With MACE-MPA-0+D3(BJ) (machine-learned potential), we obtain for ordered Sc0.5In0.5N in R3m an elastic modulus C44 of 35.00 GPa, a Voigt-Reuss-Hill Poisson ratio ν_VRH of 0.350, a longitudinal sound velocity vl (polycrystalline) of 5.985 km/s, a vt (polycrystal) of 2.875 km/s and a θD from elastic constants of 389.8 K.
Calculations on ordered CdS0.5Te0.5 in R3m with PET-OMAD-S (machine-learned potential) yield an elastic modulus C44 of 9.30 GPa, a Voigt-Reuss-Hill Poisson ratio ν_VRH of 0.372, a longitudinal sound velocity vl (polycrystalline) of 3.442 km/s, a vt (polycrystal) of 1.556 km/s and a θD from elastic constants of 169.5 K.
Calculations on fluorite-type LuH2 with PBEsol yield an elastic modulus C44 of 80.50 GPa, a Voigt-Reuss-Hill Poisson ratio ν_VRH of 0.254, a longitudinal sound velocity vl (polycrystalline) of 4.280 km/s, a vt (polycrystal) of 2.460 km/s and a θD from elastic constants of 375.2 K. Measurements on it find a Debye temperature of 361 K.
Calculations on NbWRhAl in P4mm with PET-OMat-S (machine-learned potential) yield an elastic modulus C44 of 3.07 GPa and a Voigt-Reuss-Hill Poisson ratio ν_VRH of 0.459.
With r2SCAN, we obtain for ordered Hf0.75Zr0.25N in P-6m2 an elastic modulus C44 of 128.4 GPa, a Voigt-Reuss-Hill Poisson ratio ν_VRH of 0.241, a longitudinal sound velocity vl (polycrystalline) of 6.426 km/s, a vt (polycrystal) of 3.751 km/s and a θD from elastic constants of 545.2 K.
With PET-OMAD-S (machine-learned potential), we obtain for Ge3C in P-4m2 an elastic modulus C44 of 78.38 GPa, a Voigt-Reuss-Hill Poisson ratio ν_VRH of 0.265, a Vickers hardness HV from an empirical formula of 8.673 GPa, a longitudinal sound velocity vl (polycrystalline) of 5.625 km/s, a vt (polycrystal) of 3.179 km/s and a θD from elastic constants of 411.1 K.
Calculations on CdZnSSe in P3m1 with PET-OMAD-S (machine-learned potential) yield an elastic modulus C44 of 19.08 GPa, a Voigt-Reuss-Hill Poisson ratio ν_VRH of 0.339, a longitudinal sound velocity vl (polycrystalline) of 4.146 km/s, a vt (polycrystal) of 2.047 km/s and a θD from elastic constants of 239.0 K.
Calculations on ZnAl2Te4 in I-4 with PBEsol yield an elastic modulus C44 of 28.73 GPa, a Voigt-Reuss-Hill Poisson ratio ν_VRH of 0.247, a longitudinal sound velocity vl (polycrystalline) of 3.536 km/s, a vt (polycrystal) of 2.048 km/s and a θD from elastic constants of 217.9 K.